DFT results

Within r2SCAN+rVV10, the TiC(100)-supported Mg_3 cluster (bare support) (unreacted with the surface) (remark: this method missed its lab check) is found to have a ΔE(upright or heaped − flat-lying) of 0.84 eV.

Within ωB97M-V//ωB97X-D3(BJ), an intermediate formed when TiHI₃ undergoes gas-phase ligand exchange with BH₃ to yield TiH₂I₂ and BH₂I (singlet, with both the old and the new bonds) (remark: not checked against measurements) is found to have an enthalpy at 298 K with respect to the infinitely separated reactants of -101.1 kJ/mol.

Within PBEsol (partly with r2SCAN force constants) + T-matrix and Boltzmann transport, the B interstitial (Bᵢ) in Si-I (charge -1, no free-carrier scattering, 1e20 defects/cm³) (remark: the same calculation in r2SCAN missed its lab check on dopants that give free carriers; rough, as its electronic state depends on the k-points; sensitive to a small gap between the defect's levels) is found to have a lattice thermal conductivity (T = 300 K, boundary mean free path Λ_b = 20 nm) of 10.8 W/(m·K), a lattice thermal conductivity (T = 300 K, boundary mean free path Λ_b = 100 nm) of 18.9 W/(m·K) and a lattice thermal conductivity (T = 300 K, boundary mean free path Λ_b = 1000 nm) of 28.5 W/(m·K).

Within GGA-PBEsol, the band of the O-H stretch of hydrogen-bonded OH bonded to two Al (the lower in wavenumber of 2 such; one mode per cell) at the reacting site before the step O-H* + HfCl4 → O-HfCl3* + HCl on amorphous Al₂O₃ slab bearing 7.2 OH per square nanometer of surface (1.1 nm² cell) (remark: not checked against measurements; one small patch, and a learned potential made the glass; other bonds also changed, which the equation doesn't show; rough, from few k-points) is found to have an IR intensity per cell summed over both in-plane directions of 1400 km/mol.

the reaction Al(CH3)2Cl* → Al(CH3)Cl* + CH3* on Al-terminated RuAl(100) precovered with 1.9 dmbd per nm² (1.61 nm² cell, dmbd: 2,3-dimethylbutadiene) was studied in harmonic transition-state theory on RPBE//rev-vdW-DF2 (remark: may be too fast, as any rise to the separated fragments isn't counted), where its lg(k_fwd/s⁻¹) at 200 °C equals 4.8, its lg(k_fwd/s⁻¹) at 300 °C equals 6.3, its lg(k_fwd/s⁻¹) at 400 °C equals 7.3 and its common logarithm of the reaction probability per surface collision from the gas phase at 300 °C, layer blocking not included equals -13.6.

Within r²SCAN, interstitial Au in rutile MgF2 (P42/mnm) (remark: the guest may have taken a host atom's site) is found to have a gold Bader net charge at a total defect charge of +3 of 1.57 e and a gold Bader net charge at a total defect charge of +2 of 1.17 e.

out-diffusion of hydrogen at the (101̄0) face of ruthenium (the most weakly bound atom of an adsorbed layer of 14.4 H atoms/nm² (10 per cell), with the others left on the surface, from its most stable site 2.15 to 4.3 Å deep to that up to 2.15 Å deep, no tunneling) was studied in BEEF-vdW + harmonic transition-state theory on rescaled rev-vdW-DF2 geometries and vibrations (remark: not checked against measurements), where its log₁₀ k (T = 200 °C, k in s⁻¹) equals 4.4, its log₁₀ k (T = 300 °C, k in s⁻¹) equals 5.9 and its log₁₀ k (T = 400 °C, k in s⁻¹) equals 7.0.

N on O's site next to a vacancy of O in monoclinic HfO2 (P21/c) (on the O site with 3 Hf neighbours at a mean 2.08 Å and the O site with 3 Hf neighbours at a mean 2.08 Å, net spin 0 μB at charge +3 and 1 μB at charge +2, in a metastable form at charge +2) was studied in HISS + one-dimensional multiphonon theory with HSE06 coupling (remark: one charge is never the lowest (negative U); other routes probably dominate; depends on where the coupling is taken; such values missed their lab check badly, and real capture can be far faster), where its electron capture cross-section σ_n at room temperature via direct multiphonon emission, defect charge q = +3 before capture equals 1.7e-16 cm².

the reaction HCOOH* → HCO* + OH* on Ir(211) precovered with 1.6 hfac per nm² (1.82 nm² cell, hfac: hexafluoroacetylacetonate) was studied in harmonic transition-state theory on optB88-vdW//rev-vdW-DF2 (remark: the same calculation in rev-vdW-DF2 missed its lab check on clean surfaces' barriers; the barrier may be too high, as the path starts above the reactants' lowest state; any barrier to entering the layer is left out), where its common logarithm of the reaction probability per surface collision from the gas phase at 300 °C, layer blocking not included equals -0.8.

the sublimation 1/2 Al2(C8H15N2)2(Et)4(s) → AlC12H25N2(g) (C8H15N2 has SMILES CCC(C)N=C1CCC[N-]1) (molecular crystal, space group P21/c, 2 formula units per primitive cell) was studied in r2SCAN+rVV10//rev-vdW-DF2 (remark: the same calculation in rev-vdW-DF2 missed its lab check on differences between like compounds), where its solid-to-gas enthalpy change at 298 K equals 140.4 kJ/mol.

P on Si's site next to a vacancy of Si in 3C-SiC (F-43m) (in its lowest form at each charge) was studied in DD-r2SCAN (remark: the spin is unsure; not checked against measurements), where its (-/0) defect level above the top of the valence band equals 2.12 eV, its ∂(ε(0/-1) − E_VBM)/∂P equals 1 meV/GPa and its pressure derivative of the (0/-1) level depth below the conduction-band minimum equals -3 meV/GPa.

Within r²SCAN, the 13 O atoms (those within 4 Å of the defect) at an O vacancy (charge +2; the missing O was bonded to 1 In and 3 Zn; nearest metals Zn at 2.1 Å, Zn at 2.1 Å, In at 2.5 Å, Zn at 2.8 Å and In at 3.3 Å) in amorphous In-Zn-O with In:Zn = 1:3 (remark: not checked against measurements; a learned potential made the glass; without the cell's charged background, about 0.2 eV higher per unit of positive charge) is found to have a mean initial-state chemical shift in O 1s binding energy with respect to the same sites in the defect-free host of 0.15 eV.

Within HSE, Pd at the Zn position (Pd_Zn) in ordered Mg₀.₁₂₅Zn₀.₈₇₅Se (F4̄3m) (an ordered alloy, on the 4b site with 4 Se neighbours at a mean 2.47 Å) is found to have an emission linewidth at room temperature for hole capture by the -1 charge state of 0.26 eV.

A Si atom (bonded to 3 O at 1.60 to 1.62 Å and 1 Si at 2.34 Å; bonded to the added O; 1.4 Å into the amorphous SiO2 from the interface) at a Si dangling bond (backed by two O and one Si) with added O (charge -1; 1.8 Å into the amorphous SiO2 from the interface) in a stack of SiO₂ film on the Si(110) substrate was studied in HSE06 ΔSCF (remark: atoms' shifts narrowly missed their lab check; one small model of the interface; the frozen core made Si's shifts 12% too large in test molecules; includes this model's interface dipole), where its Si 2p binding energy minus its mean over interior atoms of the silicon without the defect equals 2.24 eV.

Within ωB97M-V//ωB97X-D3(BJ), the protonolysis reaction Sn(CH₃)₄(g) + HCOOH(g) → Sn(HCOO)(CH₃)₃(g) + CH₄(g) is found to have a ΔH_rxn at 298 K of -95.3 kJ/mol, a reaction Gibbs energy Δ_rG at 100 °C and 1 bar of -89.9 kJ/mol, a reaction Gibbs energy Δ_rG at 200 °C and 1 bar of -87.9 kJ/mol, a reaction Gibbs energy Δ_rG at 300 °C and 1 bar of -85.9 kJ/mol and a reaction Gibbs energy Δ_rG at 400 °C and 1 bar of -83.8 kJ/mol.

Within PBEsol on HSE06 geometries, the Mn-vacancy pair (Mn_Ga–V_N) in α-GaN (charge -1, spin 2, about C1 symmetry, nucleus: N with 4 Ga at 1.92 to 1.97 Å, 3.59 Å from the atom with the most spin, mean of 2 alike) (remark: may be spin-contaminated) is found to have an isotropic ¹⁴N hfcc of -3.40 MHz, a nitrogen-14 anisotropic hyperfine parameter (A∥ − a)/2 of -0.16 MHz, an e²Qq/h (¹⁴N) of -0.20 MHz and a site spin magnetisation (Voronoi-cell integration) of -0.021 electrons.

Re-doped InGaZnO₄ (R3m, 11.1% of In sites substituted, 1.4×10²¹ cm⁻³) (crystal with Ga and Zn in separate layers, periodic array of neutral dopants, at the undoped r2SCAN lattice, no spin-orbit coupling) was studied in LAK on r2SCAN geometries (remark: not checked against measurements), where its electron–dopant scattering potential (rms matrix element × cell volume) for states 0.73 Å⁻¹ apart and 1.51 eV from the band edge equals 33 eV Å³.

An O atom (bonded to 3 Ga at 1.86 to 1.92 Å) (the higher in coupling of 2 such) in amorphous Ga-Zn-O with Ga:Zn = 5:1 (defect-free, quenched sample 3) was studied in r2SCAN with semicore states (remark: such values missed their lab check; a learned potential made the glass), where its electric quadrupole coupling constant C_Q of the O-17 nucleus equals 5.28 MHz.

Within optB86b-vdW on r2SCAN geometries, K diffusion by exchange with a vacancy in TiSi₂ (Cmcm) (on Si's site, paired with a vacancy of Si, axes a < c < b) (remark: not checked against measurements; activation energies built on it missed their lab check) is found to have an E_m along [100] of 1.91 eV, an upper limit of the migration energy within the (010) plane of 2.10 eV, an upper bound on the 3D migration barrier of 3.31 eV and a highest transition-state energy among the impurity hops, referenced to the ground-state impurity–vacancy complex of 1.91 eV.

Within r2SCAN+rVV10, the reaction Si-N + H2 → Si-H + H-N of one molecule with one Si-N bond in amorphous Hf2Si2O5N2 (at one 1.69 Å bond picked as typical, with the attacked Si bonded to 2 O and 2 N, and the leaving N to 3 Si at angles of 120° and 151° to the bond, with the molecule beside it, before it reacts) (remark: a learned potential made the glass) is found to have a Bader atomic charge Q of the attacked silicon centre of 3.16 e, a net Bader charge on the departing N of -2.32 e, a Bader charge of the molecule-derived attacking H of -0.01 e and a Bader charge on the transferred H atom of 0.00 e.

Interstitial Mo in cristobalite-like GeSe2 (I-42d) (with the pure elements as reservoirs) was studied in HSE (remark: a lower state may be missing; a hybrid suits this metal reservoir poorly; not checked against measurements), where its defect formation enthalpy with the Fermi energy at midgap equals 1.85 eV, its thermodynamically stable charge state at E_F = E_VBM + E_g/2 equals 1 e, its E_f(q = +3, E_F = E_VBM) equals -1.00 eV, its E_f(q = +2, E_F = E_VBM) equals -0.57 eV, its E_f(q = +1, E_F = E_VBM) equals 0.63 eV and its E_f(q = 0, E_F = E_VBM) equals 2.25 eV.

Within rev-vdW-DF2//r2SCAN+rVV10, the etch step (*N)SiF3 + HF(g) + H2O(g) → *NH + H2O(g) + SiF4(g) (HF breaking the last Si-N back bond, with H2O as the proton's relay; once the site has reacted with 2 HF; the site also has a dative bond) on β-Si₃N₄(0001) passivated by 6.0 NH₂ and 6.0 NH per nm² (1.50 nm² cell) (remark: not checked against measurements; a proton is already shared or passed in the adsorbed state; the reference surface relaxed to a lower form) is found to have a co-adsorption energy of both molecules before reaction (negative if bound) of -1.43 eV.

An ordered monolayer of the thiol C8H18S (R-SH → RS* + ½ H2, R = octyl) on clean (001) surface of tetragonal, β-Mo₂N-structured W₂N (5.46 molecules per nm², 1 per cell) was studied in BEEF-vdW on rev-vdW-DF2 geometries (remark: not checked against measurements; the uncoated surface has a lower, rebuilt form), where its per-molecule reaction energy ΔE_r (from the uncoated surface and gaseous reactant, ΔE_r < 0 favorable) equals -2.33 eV.

One NH3 molecule in hydrogenated silicon-rich silicon nitride (SRN, a-SiN:H, H atomic fraction 13%) represented by Si₅₂N₅₆H₁₆ (at one cell's lowest site, centred 2.3 Å from the nearest atom of the undisturbed glass, closest contact H to H 1.85 Å) was studied in rev-vdW-DF2 on r2SCAN+rVV10 geometries (remark: not checked against measurements; the glass is a bond-switching model; for the intact gas, which may also react with the glass), where its energy of solution from the gas phase (negative if energetically favourable) equals -0.51 eV.

Within HSE, substitutional Zn on an Si site near the amorphous SiO₂/amorphous InGaZnO₄ interface (0.8 Å into the amorphous SiO2 from interface 2, at a site bonded to 4 O) (remark: one site in one model; includes a wider rearrangement of the stack; involves a charge at which the stack's own anions bond to each other; not converged with the cell's size; this method missed its lab check) is found to have a (0/-2) charge transition level above the VBM of amorphous InGaZnO₄ of 1.74 eV, a (0/-2) charge transition level below the CBM of amorphous InGaZnO₄ of 0.88 eV, a (0/-2) charge transition level above the VBM of amorphous SiO₂ of 2.85 eV and a (0/-2) charge transition level below the CBM of amorphous SiO₂ of 4.62 eV.

Within rev-vdW-DF2//r2SCAN+rVV10, the reaction Hf* + 4 F* + CH3SH(g) → Hf vacancy + HfF3(SCH3)(g) + HF(g) at a top Hf atom (originally bonded to 6 F; already out on the surface, 6.3 Å from its lattice site) on F-covered monoclinic HfO₂(1̄11), 18.3 F atoms/nm² (in a rebuilt form of the surface, 1.31 nm² cell) (remark: r2SCAN+rVV10 missed its lab check on which materials etch; the surface has many rebuilt forms, and lower ones may exist; the surface is metastable, as it has a lower form) is found to have an overall energy of reaction per atom etched of 2.95 eV.

H in-diffusion at Ni/Si-terminated NiSi(010) (axes b < a < c, the most weakly bound atom of an adsorbed layer of 10.4 H atoms/nm² (6 per cell), with the others left on the surface, from its most stable site up to 2.15 Å deep to that 2.15 to 4.3 Å deep) was studied in RPBE on rescaled rev-vdW-DF2 geometries (remark: not checked against measurements; not the effective barrier, as the route passes a lower minimum that would trap the atom), where its energy of the saddle point relative to the starting site, without zero-point energy equals 0.29 eV.

Within HSE06 on r2SCAN+rVV10 geometries, vacancy-compensated Gd-doped Hf₀.₅Zr₀.₅O₂ in the antipolar Pbca structure, 6.25% Gd on cation sites, 1.56% V_O on O sites (clamped to the polar phase's (001) plane at +2% biaxial strain, in its own lowest orientation, one quasi-random Hf15Zr15Gd2O63 cell) (remark: not checked against measurements; 4f levels left out) is found to have a theoretical energy band gap (counting any defect levels) of 5.07 eV.

H at an interstitial site in amorphous In-Ge oxide (In:Ge = 5:1 at. ratio) (Fermi level at the conduction band minimum, against ½H2) was studied in HSE (remark: a learned potential made the glass; not checked against measurements; some of its traps are shallow in r2SCAN, and may ionise in a larger cell), where its std. dev. of formation energy over sites, q = -1 equals 0.39 eV.

Within rev-vdW-DF2, the reaction Mo(CH3NCH2)(N(CH3)2)3* → Mo(N(CH3)2)3* + CH3NCH2* on Si-terminated Mo5Si3(110) (remark: further bonds break past the saddle) is found to have a Mo-N bond length in the transition state (breaking bond) of 2.19 Å, an abs(ν_imag) at the TS, rigid slab of 117 cm^-1, a net atomic Bader charges summed over the adsorbate in the transition state of -1.40 e and a zero-point energy contribution to the forward activation barrier of 0.03 eV.

Ge at the Zn position (Ge_Zn) in ordered Mg₀.₅Zn₀.₅Se (P4̄m2) (an ordered alloy) was studied in DD-RSH-CAM, where its nearest-neighbor Ge-Se distance (charge state +2) equals 2.36 Å, its distance of the Ge atom from the lattice site, charge +2 equals 0.01 Å, its nearest-neighbor Ge-Se distance (charge state +1) equals 2.50 Å, its distance of the Ge atom from the lattice site, charge +1 equals 0.00 Å, its nearest-neighbor Ge-Se distance (charge state 0) equals 2.66 Å and its distance of the Ge atom from the lattice site, charge 0 equals 0.02 Å.

The Cd-N pair (Cd_In–N_P) in zinc blende InP (F4̄3m) (charge -1, atom: In with 1 N at 2.21 Å and 3 P at 2.59 to 2.60 Å, 2.2 Å from the defect) was studied in PBEsol ΔSCF on r2SCAN geometries (remark: such values missed their lab check, which had only other elements; one k-point can split like atoms by about 0.3 eV), where its In 3d binding energy shift with respect to the pristine bulk equals -0.19 eV.